DFT results

Be10Al2C5N2 [R3m]; diffusion Monte Carlo on cohesion (with LDA's fixed nodes, against r2SCAN); ΔE_coh (DMC − DFT): -0.24 eV/atom